Simulation summary

We ran r2SCAN on ScPtSi in P-6m2 and found that its mass density is 8.92 g/cm³, its atomisation energy per atom is 5.99 eV/atom and its DOS(E_F) is 0.34 per eV per atom. We ran r2SCAN on monoclinic Na₃Mn₃BiP₂ in C2/m and found that its mass density is 4.38 g/cm³, its E_hull (compound itself excluded from the hull) is 27 meV atom⁻¹ and its atomisation energy per atom is 3.01 eV/atom.